DFT results

* a free-standing (110) film of 6 cation layers cut from rutile (P42/mnm) SnO2, 2×1 cell, bare, doped with 2 Ga for Sn and 1 O vacancy per 43 Å² cell, dopants in the outermost cation layer: PBEsol on r²SCAN+rVV10 geometries (remark: not checked against measurements) solution energy (taking up β-Ga2O3 and giving off rutile SnO2) 0.269 eV per Ga, change in the vacuum level difference across the slab relative to the undoped slab (surface closer to the dopants minus surface farther away) 0.10 eV
* vacuum-separated ZrO2 (100) slab containing 6 cation planes and constructed from the non-centrosymmetric orthorhombic structure (space group Pca2_1), polar axis c, 1×2 cell, bare, doped with 2 Ga for Zr and 1 O vacancy per 51 Å² cell, dopants in the outermost cation layer: PBEsol on r²SCAN+rVV10 geometries (remark: not checked against measurements; the doped film is only metastable) Ga incorporation energy per Ga (β-Ga2O3 in, monoclinic ZrO2 out) -0.176 eV per Ga, change in the vacuum level difference across the slab relative to the undoped slab (surface closer to the dopants minus surface farther away) 0.35 eV